DFT results

HSE06 on r²SCAN geometries run on low-density amorphous InGaZnO4 (5.24 g/cm³), O atom (bonded to 1 In, 1 Ga and 1 Zn; 2.80 Å from the defect) at an O vacancy holding one H (charge -1; as H on metal; the missing O was bonded to 2 Ga and 2 Zn; nearest metals Ga at 1.8 Å, Zn at 2.5 Å, Ga at 2.9 Å, In at 3.3 Å and Zn at 3.5 Å) (remark: such values missed their lab check; a learned potential made the glass; it may ionize in a larger cell; metals trap two of the electrons, and in HSE06 such forms are almost never as stable as charge +1; includes a lasting rearrangement of the glass) finished: oxygen-17 quadrupolar coupling C_Q = -5.46 MHz